Q: What does B2GP-PLYP-D3(BJ)//ωB97X-D3(BJ) give for the gas-phase ion-pair formation e⁻ + As(NMe2) → As⁻ + NMe2⁺ + e⁻ (remark: not checked against measurements; a ground state's spin is unsure; the ion is taken intact, though it has a lower isomer)?
A: The thermochemical threshold at 0 K is 10.32 eV.